Calculated properties

rhombohedral SnZn2GeO6 [R3], under biaxial strain of +1.5% in the (0001) plane
functional: DFT (r2SCAN)
lattice parameter along the a axis: 5.235 Å
cell parameter along the c axis: 13.73 Å
crystallographic density D_x: 6.391 g/cm^3
nearest-neighbor distance averaged over all atoms: 1.960 Å
minimum distance from Sn to its nearest neighbors: 2.053 Å
maximum distance from Sn to its first-shell neighbors: 2.114 Å